DFT results

According to r2SCAN+rVV10, Ta4Co3 in P6/mmm has a ρ of 14.78 g/cm^3, an energy relative to competing phases of 96 meV/atom, a cohesive energy E<sub>c</sub> of 7.01 eV atom⁻¹ and an electronic density of states at the Fermi level N(E<sub>F</sub>) of 0.96 per eV per atom.
According to r2SCAN+rVV10, orthorhombic Sc<sub>3</sub>Te in Cmcm (remark: the magnetic order is undecided) has a magnetization M of 0.24 Bohr magnetons per atom.